Computed values

According to LDA, the Ir-Mn compound IrMn in P4/mmm (biaxial ε<sub>∥</sub> = +2.4%, (001) plane) has a magnetic moment of 0.0 μ_B/atom.
At the r2SCAN level, a two-dimensional crystal of titanium vanadium tin sulfide TiVSnS<sub>6</sub> (+2% equibiaxial in-plane strain) shows a magnetic moment of 0.1 μ_B/atom.